[PBEsol] C2Ge2TiW3 (No. 156) (remark: without LO-TO splitting): highest-frequency Γ mode without LO–TO splitting = 683 cm⁻¹
[rVV10] C8H14O6Te2 (No. 2): calculated minimum direct band gap = 3.297 eV